otherwise bare Si(001)-2×1 with a single-atomic-layer Ge termination, reaction SiH2CH3* → SiH2* + CH3* (decomposition of an adsorbed fragment; the group's CH3 moves to a surface Ge atom that is two bonds from its site, and its Si atom bonds to a surface Ge atom that is two bonds from its site) at the two atoms of one dimer (Ge-SiH2CH3 and Ge-H), 2.36 nm² cell by transition-state theory on HSE06-D3(BJ)//r2SCAN+rVV10 (remark: r2SCAN+rVV10 missed its lab check on barriers; a state with two lone dangling bonds may have a lower, spin-polarized form; a structure isn't fully relaxed) → log10 of the rate constant of crossing the barrier in s⁻¹ (400 °C) -0.8, log10 of the rate constant of crossing the barrier in s⁻¹ (600 °C) 2.1, log10 of the rate constant of crossing the barrier in s⁻¹ (800 °C) 3.9, log10 of the rate constant of crossing the barrier in s⁻¹ (1000 °C) 5.2
otherwise hydrogen-covered, 2×1-reconstructed (001) surface of silicon, reaction GeH3Cl(g) → GeH3* + Cl* (dissociative adsorption) at the two atoms of one dimer (bare Si and bare Si), 2.36 nm² cell by transition-state theory on r2SCAN+rVV10 (remark: this method missed its lab check on barriers) → log10 of the rate constant of crossing the barrier in s⁻¹ (from the adsorbed state, 800 °C) 11.9, log10 of the rate constant of crossing the barrier in s⁻¹ (from the adsorbed state, 1000 °C) 12.0
Mo(110) with 3.6 Cl per nm² on its terrace, etch step *MoO2 + *Cl → MoO2Cl(g) (the Mo is an adatom, and takes Cl from the terrace), 1.12 nm² cell by transition-state theory on RPBE//r2SCAN+rVV10 (remark: not checked against measurements; a higher saddle may lie on the way; the products lie above the transition state) → log10 of the rate constant of crossing the barrier in s⁻¹ (25 °C) 7.3, log10 of the rate constant of crossing the barrier in s⁻¹ (250 °C) 9.6, log10 of the rate constant of crossing the barrier in s⁻¹ (600 °C) 10.9
hydroxylated β-Ga2O3(010), with 5.8 terminal OH and 5.8 bridging OH per nm², reaction O-H* + InMe2(dmp) → O-InMe(dmp)* + CH4 (first ligand exchange; dmp = 3-dimethylaminopropyl), 1.37 nm² cell by transition-state theory on ωB97M-V//r2SCAN+rVV10 (remark: r2SCAN+rVV10 missed its lab check on barriers; a higher saddle may lie on the way; a lower path may exist) → log10 of the rate constant of crossing the barrier in s⁻¹ (from the adsorbed state, 100 °C) 0.8, log10 of the rate constant of crossing the barrier in s⁻¹ (from the adsorbed state, 200 °C) 3.1, log10 of the rate constant of crossing the barrier in s⁻¹ (from the adsorbed state, 300 °C) 4.7, log10 of the rate constant of crossing the barrier in s⁻¹ (from the adsorbed state, 400 °C) 5.8